Computed values

According to r2SCAN-L, LaPdGa2 in No. 63 (remark: doubtful: it includes the strain energy of another functional's geometry) has a formation energy of -0.80 eV per atom.